Calculated properties

| crystal | case | theory | remark | energy of formation from the perovskites, 0.5 SrTiO3 + 0.5 LaScO3 [meV per formula unit] |
|---|---|---|---|---|
| perovskite SrTiO3 with 4 La for Sr and 4 Sc for Ti in 8 formula units | one quasi-random cell, stress-free | r²SCAN+rVV10 | not checked against measurements | 67.5 |